Relaxed structures from a DFT study of interstitial O near the interface of ZrO2/SiO2 on Si(001)

They can include metastable forms and reference structures, such as a clean host or a free molecule. Learned potentials proposed many of the starting structures, and made any amorphous part.

A periodic cell (H8O261Si244Zr66), relaxed in HSE06:
579
Lattice="10.8885 10.8885 0 -10.8885 10.8885 0 1.0815 -0.3679 38.1182" pbc="T T T"
O 3.076 8.276 -0.004
O -2.517 8.09 0.244
O -8.012 13.6 0.166
O 2.927 13.569 0.248
O -2.526 18.974 0.246
Si -1.399 9.268 0.288
Si -6.835 14.724 0.298
Si 4.107 14.689 0.329
Si -1.389 20.134 0.305
Si 1.619 1.712 0.431
Si 2.048 7.069 0.385
Si 2.032 17.924 0.388
Si -3.648 6.961 0.529
Si -6.754 9.366 0.451
Si 4.174 9.375 0.506
Si -3.661 17.853 0.54
Si 1.768 12.47 0.57
Si -3.364 12.7 0.574
Si 7.585 12.654 0.617
Si -1.692 14.468 0.614
Si -1.662 3.563 0.657
Si 0.285 8.155 1.569
Si -8.034 10.925 1.64
Si 0.282 19.016 1.583
Si 3.052 5.455 1.725
Si -2.399 10.907 1.717
Si 5.743 13.63 1.704
Si -5.197 13.661 1.682
Si 3.071 16.325 1.716
Si -2.538 5.375 1.835
Si -5.221 8.178 1.775
Si 5.686 8.171 1.819
Si 2.957 10.881 1.804
Si 8.533 10.877 1.772
Si 0.152 13.612 1.802
Si -2.556 16.253 1.841
Si 0.144 2.744 1.89
Si -1.06 6.792 3.02
Si -9.327 9.519 3.03
Si -6.592 12.252 3
Si -1.071 17.662 3.027
Si 1.598 4.151 3.092
Si -6.517 6.779 3.143
Si 1.56 9.496 3.076
Si -3.827 9.566 3.068
Si 7.081 9.556 3.108
Si 4.371 12.258 3.083
Si 1.594 15.013 3.056
Si -1.058 1.277 3.236
Si -3.913 4.09 3.196
Si 4.364 6.776 3.163
Si -1.078 12.184 3.181
Si -3.949 14.982 3.192
Si -7.943 8.17 4.409
Si -2.451 8.16 4.391
Si 2.944 8.156 4.445
Si -5.232 10.904 4.408
Si -7.928 13.617 4.405
Si 2.963 13.622 4.409
Si 0.253 16.344 4.449
Si -2.44 19.031 4.416
Si -2.495 2.692 4.479
Si 0.248 5.479 4.467
Si -10.591 10.818 4.536
Si 0.272 10.84 4.515
Si 5.7 10.895 4.469
Si -2.51 13.583 4.453
Si -5.214 5.45 4.558
Si -5.224 16.337 4.575
Si -1.118 4.082 5.806
Si 4.278 4.063 5.841
Si -3.801 6.825 5.823
Si 1.596 6.819 5.829
Si -6.573 9.528 5.785
Si -1.127 9.493 5.82
Si 4.319 9.523 5.808
Si -9.247 12.249 5.82
Si -3.876 12.239 5.802
Si 1.634 12.25 5.811
Si 7.039 12.243 5.843
Si -1.125 14.963 5.793
Si 4.282 14.963 5.835
Si -3.803 17.706 5.838
Si 1.599 17.709 5.798
Si -1.114 20.37 5.836
Si -2.501 10.874 7.143
Si 0.247 2.715 7.166
Si -2.468 5.44 7.19
Si 2.938 5.449 7.18
Si -5.197 8.178 7.163
Si 0.231 8.15 7.193
Si 5.694 8.171 7.18
Si -7.904 10.891 7.19
Si 2.976 10.894 7.19
Si 8.41 10.869 7.165
Si -5.22 13.6 7.17
Si 0.241 13.603 7.159
Si 5.667 13.608 7.175
Si -2.465 16.318 7.191
Si 2.94 16.35 7.167
Si 0.243 19.023 7.194
Si -1.134 1.351 8.518
Si -3.861 4.075 8.529
Si 1.588 4.097 8.532
Si -6.566 6.801 8.521
Si 4.322 6.793 8.529
Si -9.286 9.514 8.527
Si -3.836 9.534 8.531
Si 1.596 9.518 8.529
Si 7.058 9.532 8.54
Si -1.146 12.238 8.503
Si -3.86 14.955 8.527
Si 1.587 14.991 8.518
Si -1.12 6.799 8.566
Si -6.545 12.252 8.556
Si 4.339 12.256 8.554
Si -1.117 17.679 8.566
Si -2.514 2.698 9.887
Si 2.981 2.767 9.875
Si -5.215 5.436 9.894
Si 0.233 5.431 9.917
Si 5.676 5.429 9.896
Si -7.908 8.17 9.892
Si -2.499 8.166 9.91
Si 2.976 8.169 9.89
Si 8.395 8.161 9.913
Si -5.168 10.898 9.904
Si 0.192 10.857 9.859
Si 5.719 10.901 9.901
Si 11.091 10.853 9.865
Si -2.514 13.582 9.887
Si 2.976 13.661 9.869
Si 0.236 16.316 9.917
Si 1.589 1.364 11.112
Si 1.583 12.257 11.105
Si -1.181 4.076 11.231
Si 1.608 6.81 11.25
Si -6.508 9.523 11.234
Si 4.378 9.524 11.23
Si -1.18 14.962 11.229
Si 1.61 17.697 11.248
Si 4.341 4.091 11.307
Si -3.878 6.806 11.253
Si 7.012 6.802 11.253
Si -1.16 9.528 11.296
Si 9.732 9.526 11.297
Si -3.838 12.235 11.321
Si 7.049 12.238 11.319
Si 4.339 14.984 11.303
Si -7.894 10.962 12.441
Si 2.99 10.964 12.434
Si 0.195 2.643 12.466
Si 0.194 13.531 12.466
Si -2.53 5.453 12.609
Si 2.987 5.505 12.639
Si 0.241 8.161 12.61
Si -2.528 16.339 12.609
Si 2.987 16.394 12.64
Si 0.243 19.048 12.611
Si -5.185 8.169 12.669
Si 5.703 8.168 12.664
Si -2.536 10.838 12.731
Si 8.352 10.838 12.728
Si -5.188 13.606 12.695
Si 5.698 13.609 12.691
Si 1.55 4.034 13.74
Si 1.549 14.923 13.74
Si -9.2 9.593 13.776
Si 1.687 9.595 13.773
Si -1.14 6.809 13.965
Si -6.589 12.195 13.969
Si -1.086 12.203 13.961
Si 4.296 12.196 13.963
Si 9.802 12.202 13.96
Si -1.139 17.695 13.964
Si -6.617 6.914 14.085
Si 4.271 6.914 14.082
Si -3.857 15.002 14.062
Si 7.029 15.003 14.06
Si -3.864 9.469 14.185
Si 7.023 9.469 14.181
Si 2.636 2.511 15.105
Si 0.061 5.169 15.099
Si 2.636 13.4 15.104
Si 0.062 16.057 15.1
Si 0.579 0.174 15.19
Si -2.149 2.958 15.226
Si 0.579 11.063 15.19
Si -2.148 13.845 15.227
Si -7.591 8.771 15.255
Si 3.296 8.77 15.251
Si -5.77 10.393 15.266
Si 5.117 10.393 15.26
Si -5.018 5.759 15.355
Si 5.871 5.76 15.352
Si -2.629 7.837 15.504
Si 8.259 7.838 15.5
O 1.58 1.383 15.629
O 1.581 12.272 15.63
O -1.032 4.074 15.697
O -1.03 14.961 15.7
O -3.807 6.755 15.802
O 7.081 6.756 15.801
H 0.843 5.791 16.189
H 0.845 16.68 16.189
O 3.046 14.211 16.449
O 3.043 3.321 16.451
O 0.334 10.243 16.589
O -2.703 13.084 16.562
O 8.183 13.088 16.562
O 0.335 21.132 16.591
O 2.512 8.656 16.72
H -5.486 10.816 16.667
H 5.399 10.819 16.661
O 2.516 19.547 16.724
O 5.136 5.4 16.76
O 5.139 16.289 16.765
O -1.965 8.1 16.991
O -1.963 18.99 16.986
Si 1.305 9.365 17.566
Si 1.307 20.255 17.568
O -4.408 14.437 17.945
Si 2.584 3.391 18
O -0.84 5.936 18.043
Si 2.585 14.28 17.997
O 6.481 14.439 17.953
O -0.842 16.824 18.037
O 1.072 4.005 18.133
Si -3.018 13.617 18.057
Si 7.872 13.618 18.058
O 1.072 14.894 18.127
Si 5.319 4.647 18.168
Si -1.087 7.524 18.241
Si 5.32 15.537 18.173
Si -1.086 18.413 18.235
O 0.353 8.258 18.257
O 0.356 19.144 18.254
O -1.66 3.501 18.534
O -1.661 14.389 18.532
O -8.242 12.802 18.624
O 2.646 12.803 18.62
O 3.83 4.209 18.666
Si -0.384 4.517 18.695
O -8.911 10.27 18.729
O 1.98 10.27 18.724
O 3.83 15.098 18.667
Si -0.385 15.406 18.69
O -3.408 12.414 19.036
O 7.486 12.412 19.034
O 5.934 5.571 19.347
O -4.956 5.571 19.355
Si -8.835 11.653 19.571
Si 2.053 11.653 19.566
O -1.857 7.772 19.674
O -1.854 18.666 19.667
O 0.545 12.133 19.948
O 0.548 1.247 19.956
O -4.254 10.119 20.047
O 6.635 10.121 20.046
O -0.182 4.751 20.272
Si -3.367 11.464 20.328
Si 7.525 11.464 20.327
O -0.181 15.641 20.266
O -1.781 11.149 20.538
O 9.11 11.148 20.541
Si -4.529 5.21 20.877
O -7.962 11.486 20.916
O 2.924 11.489 20.912
Si -4.532 16.1 20.871
Si -0.506 1.033 21.137
Si -0.507 11.921 21.13
O -3.082 4.568 21.161
O -3.086 15.456 21.157
Si -1.7 8.011 21.276
Si -1.695 18.904 21.269
Zr -4.928 8.831 21.366
Zr 5.96 8.833 21.364
O -5.628 15.069 21.508
O 5.268 15.065 21.516
O -4.553 6.678 21.578
O 6.336 6.682 21.567
O -0.535 8.971 21.668
O -3.838 12.127 21.715
O 7.054 12.129 21.713
O -0.526 19.857 21.666
O 3.235 5.781 21.757
O 3.243 16.668 21.766
Zr -1.183 4.482 21.888
O -0.866 13.311 21.948
Zr -1.185 15.37 21.88
O -0.867 2.422 21.956
O -6.766 8.253 21.978
O 4.117 8.255 21.956
O -1.58 6.607 22.131
O -3.052 8.588 22.073
O 7.84 8.59 22.065
O -1.578 17.497 22.119
O 2.835 3.171 22.236
O 1.529 7.702 22.25
O 2.839 14.061 22.237
Si 3.874 4.388 22.275
Si 3.882 15.275 22.283
O 1.534 18.586 22.26
O 0.157 0.299 22.423
O 0.158 11.188 22.416
Si 2.999 7.206 22.465
Si 3.003 18.089 22.479
O -5.516 10.296 22.662
O 5.366 10.303 22.656
Zr -7.766 11.941 22.833
Zr 3.125 11.941 22.829
O 0.376 4.815 23.238
Zr 0.675 9.245 23.21
O 0.376 15.705 23.226
Zr 0.678 20.132 23.213
Zr -3.328 6.653 23.403
O -8.315 9.979 23.372
O 2.571 9.979 23.366
Zr -3.326 17.546 23.389
Zr -4.324 11.769 23.614
Zr 6.564 11.773 23.61
O -6.026 12.844 23.673
O 4.865 12.848 23.668
O 1.59 1.838 23.824
O 1.59 12.725 23.817
O 3.837 4.612 23.928
O -4.437 5.042 23.945
O 3.843 15.495 23.937
O -4.44 15.934 23.922
O -2.051 4.897 24.02
Zr -0.471 12.453 24.042
O -2.053 15.791 24.008
Zr -0.47 1.563 24.051
O 3.329 7.228 24.131
O -5.021 7.634 24.145
O 5.865 7.644 24.122
O -2.493 12.913 24.087
O 8.398 12.91 24.097
O 3.33 18.108 24.145
Zr -6.465 9.222 24.232
Zr 4.42 9.228 24.225
Zr 1.833 14.737 24.248
Zr 1.836 3.849 24.258
Zr -0.485 6.047 24.83
O 0.554 7.853 24.774
O -0.275 10.643 24.838
O 10.622 10.642 24.845
Zr -0.483 16.942 24.814
O -2.182 18.364 24.849
O 0.56 18.746 24.779
O -2.188 7.463 24.873
O -4.673 10.181 24.988
O 6.212 10.185 24.981
Zr 5.013 5.959 25.083
Zr -3.395 14.538 25.124
Zr 7.496 14.533 25.144
Zr 5.013 16.84 25.106
O -7.189 11.223 25.193
O 3.695 11.229 25.182
O 0.096 13.978 25.345
O 0.096 3.087 25.36
O 1.359 5.503 25.558
O -4.327 12.598 25.623
O 6.558 12.598 25.623
O 1.356 16.389 25.551
Zr -6.368 13.102 25.824
Zr 4.516 13.108 25.817
O 2.698 3.038 25.997
O 2.694 13.933 25.993
O -5.313 14.928 26.038
Zr 2.122 7.335 26.131
O -7.193 8.776 26.137
O 3.686 8.787 26.129
O 5.574 14.923 26.056
Zr 2.126 18.212 26.139
O 6.679 6.299 26.422
O -4.211 6.296 26.456
O 3.74 6.051 26.626
O -2.304 9.783 26.626
O 8.58 9.797 26.62
O 3.735 16.924 26.645
O -1.127 6.022 26.707
O -1.134 16.917 26.684
Zr -2.607 7.604 26.884
Zr 8.282 7.611 26.86
Zr -0.389 10.45 26.907
Zr 10.503 10.433 26.91
Zr -4.096 10.671 26.869
Zr 6.787 10.683 26.861
O 1.456 0.797 26.992
O -2.918 3.771 27.045
O 1.258 9.149 27
Zr -7.876 10.478 27.031
Zr 3.004 10.49 27.02
O 1.448 11.693 26.983
O -2.914 14.668 27.022
O 1.275 20.031 27.004
O -0.977 12.376 27.16
O 9.917 12.363 27.175
Zr 0.922 2.74 27.265
Zr 0.922 13.639 27.254
O -6.187 11.794 27.463
O 4.686 11.81 27.459
O -4.409 8.852 27.703
O 6.47 8.854 27.672
Zr -4.405 4.936 28.019
Zr -4.412 15.823 27.988
O -0.932 7.959 28.136
O -0.922 18.865 28.107
O 1.885 6.899 28.186
O 1.877 17.766 28.193
O -0.518 3.944 28.33
O -3.64 12.047 28.305
O 7.24 12.055 28.302
O -0.508 14.841 28.294
O 2.225 3.795 28.449
Zr -2.017 13.415 28.527
Zr 8.872 13.397 28.544
O 2.24 14.655 28.462
Zr 3.341 5.492 28.629
O -6.003 14.567 28.561
O 4.899 14.581 28.597
O -2.889 17.116 28.636
O -2.88 6.201 28.675
Zr 3.341 16.365 28.655
Zr -0.949 5.892 28.878
Zr -0.956 16.794 28.858
O -5.704 6.407 28.993
O 5.199 6.403 28.969
O -8.102 9.697 29.013
O 2.762 9.72 29.003
O -0.296 10.359 29.005
O 10.618 10.352 29.008
Zr 0.807 8.542 29.12
Zr 0.825 19.423 29.117
Zr -5.312 12.789 29.329
Zr 5.586 12.798 29.349
O 0.888 1.9 29.509
Zr -5.127 8.344 29.548
Zr 5.787 8.334 29.516
O 0.866 12.777 29.514
O -3.629 14.373 29.529
O 7.278 14.357 29.57
O -5.5 10.499 29.814
O 5.402 10.512 29.783
O -7.181 12.41 30.03
O 3.71 12.424 30.046
O 0.127 17.879 30.249
O 0.144 6.972 30.253
Zr 2.335 2.985 30.352
O -1.667 12.799 30.424
O 9.236 12.76 30.431
Zr 2.302 13.856 30.371
O 2.888 5.111 30.518
O 7.395 8.285 30.528
O 2.849 15.978 30.541
O -3.525 8.233 30.558
Zr 3.614 10.378 30.641
Zr -7.296 10.367 30.68
Zr -0.038 11.394 30.742
Zr 10.885 11.392 30.727
O -1.393 15.616 30.795
O -1.369 4.65 30.938
O 4.421 8.488 31.012
O 0.877 9.391 31.033
O 0.927 20.268 31.032
O -6.481 8.486 31.072
O -5.085 13.43 31.399
O 5.822 13.411 31.43
Zr -3.029 14.162 31.541
Zr 7.898 14.142 31.58
O 1.933 0.879 31.775
O 1.045 3.716 31.821
O 1.895 11.799 31.793
O 0.954 14.602 31.807
Si -0.397 15.464 32.041
Si -0.321 4.519 32.145
Si -3.2 8.423 32.128
Si 7.687 8.448 32.105
O 3.484 3.401 32.25
O -3.823 4.934 32.3
Zr 0.252 7.909 32.317
O 3.467 14.285 32.285
O -3.848 15.859 32.272
Zr 0.243 18.816 32.319
O 2.393 7.237 32.403
O -1.733 7.88 32.381
O 9.879 10.944 32.407
O -1.057 10.993 32.432
O 2.377 18.087 32.438
O -1.749 18.766 32.388
O -3.465 9.961 32.522
O 7.439 9.981 32.532
Zr 2.504 5.208 32.633
Si -6.083 13.499 32.688
Si 4.804 13.496 32.704
Zr 2.427 16.058 32.66
O 0.33 5.846 32.778
O 3.183 9.851 32.787
O -3.124 12.604 32.753
O 7.847 12.603 32.82
O 0.273 16.74 32.752
O 6.464 7.625 32.882
O -7.711 9.849 32.876
O -4.378 7.594 32.954
O -6.65 12.015 33.047
O 4.236 12.003 33.024
O 4.696 5.97 33.114
Zr 4.049 7.988 33.105
Si 8.438 11.137 33.1
Si -2.519 11.159 33.089
Si 2.73 11.365 33.131
O -1.364 14.629 33.103
Zr -6.859 7.948 33.157
Si -8.162 11.377 33.16
O 4.74 16.848 33.204
O -1.083 3.616 33.289
Si -4.506 5.955 33.316
Si 6.333 5.988 33.264
O -5.464 14.182 34.037
O 0.286 8.731 34.124
O 5.455 14.142 34.056
O 0.266 19.612 34.135
O 1.92 0.797 34.491
O 1.996 11.544 34.528
O 2.427 5.264 34.591
O 2.381 16.108 34.61
O -3.683 5.853 34.722
O 7.069 5.964 34.718
O 8.42 10.941 34.725
O -2.639 11.024 34.718
O 0.32 13.836 34.725
Si -1.226 14.455 34.753
Si -0.852 3.468 34.935
O 3.415 7.67 34.971
O 3.338 18.526 35.003
O 0.664 2.916 35.291
O -2.378 13.542 35.358
O -1.418 15.901 35.395
O 3.468 2.56 35.527
O -1.235 4.925 35.504
O -1.623 7.475 35.455
O 8.893 13.386 35.48
O -1.706 18.448 35.47
Si 1.962 1.948 35.641
Si 2.456 6.509 35.619
Si -0.134 8.157 35.564
O 3.724 13.115 35.62
Si 5.277 13.575 35.586
Si -5.801 13.669 35.563
Si 2.379 17.358 35.635
Si -0.178 19.047 35.574
Si -2.389 6.068 35.687
Si -3.163 12.164 35.73
O -4.788 12.387 35.717
O 6.379 12.39 35.699
Si -2.521 17.066 35.676
Si 7.978 12.085 35.769
Si 2.267 12.465 35.823
O 0.953 7.022 35.93
O 0.861 17.856 35.914
O 0.966 13.499 35.952
O -0.087 9.231 36.81
O 5.536 14.586 36.84
O -5.433 14.658 36.81
O -0.07 20.107 36.829
O 1.891 1.241 37.1
O 2.913 5.952 37.076
O 2.834 16.808 37.093
O -3.002 6 37.188
O 2.254 11.655 37.212
O -2.72 11.76 37.215
O -3.08 16.953 37.192
O 8.301 11.629 37.272
H -0.105 3.613 37.443
H -5.021 9.575 37.363
H 5.898 9.626 37.435
H -0.292 14.632 37.395
O -6.75 7.866 38.085
